Task: estimate the r2SCAN with spin–orbit coupling result for hole carriers in BaSr5S6 (space group C2/m, no. 12).
Answer: highest power factor over relaxation time (with a coefficient of at least 100 microvolt per K, 300 K) 11 ×10¹⁰ W/(m K² s)

Task: estimate the r2SCAN with spin–orbit coupling result for BaMg4Si3 (space group P4/mmm, no. 123) (remark: The undoped crystal's own electrons and holes change the coefficient by 10 μV/K or more up to 10²¹ per cm³ at 300 K, up to 10²¹ at 600 K and up to 10²¹ at 900 K, and the second set's often at heavier doping and lower temperature too. Those values hang on the overlap, and on giving electrons and holes the same relaxation time. r2SCAN can close a real gap. HSE06 gives these bands no gap).
Answer: undoped Seebeck coefficient with scattering by density of states (300 K) -24 μV/K, undoped Seebeck coefficient with scattering by density of states (600 K) -56 μV/K and undoped Seebeck coefficient with scattering by density of states (900 K) -57 μV/K